{"compound": "bare W(110) surface", "system": "ordered monolayer of the amine C12H27N (R-NH2 → RNH2*, R = dodecyl), 3.54 molecules per square nanometre, with 1 in the computational cell", "method": "optB88-vdW on rev-vdW-DF2 geometries", "remark": "not checked against measurements; noisy by about 0.05 eV", "substrate workfunction (WF) before SAM deposition [eV]": 5.06}